amorphous indium-zinc oxide (1:2 In:Zn), O atom (bonded to 2 In and 2 Zn; 3.41 Å from the defect) at an O vacancy (charge +2; the missing O was bonded to 4 In; nearest metals In at 2.1 Å, In at 2.2 Å, In at 2.4 Å, In at 2.8 Å and Zn at 3.0 Å) by DFT-r2SCAN (remark: such values missed their lab check; a learned potential made the glass; includes a lasting rearrangement of the glass) => quadrupole coupling C_Q of ¹⁷O 2.26 MHz, field-gradient asymmetry η 0.39
methylated amorphous SiO2 (a model of SiOCH), with 2.8 Si-CH3 and 1.4 OH per nm², reaction O-H* + Ru(PhEt)(Et-chd) → O-Ru(PhEt)(Et-chd·H)* (Ru(PhEt)(Et-chd) = (1-ethyl-1,4-cyclohexadiene)(ethylbenzene)ruthenium), 1.45 nm² cell, gas at 10 Pa by transition-state theory on ωB97M-V//r2SCAN+rVV10 (remark: r2SCAN+rVV10 missed its lab check on sticking probabilities; a lower path may exist; one patch of a glass that a learned potential made; the slab may have a lower form; with estimated vibrations) => log10 of the rate constant of the reaction from the adsorbed state in s⁻¹ (250 °C) -1.4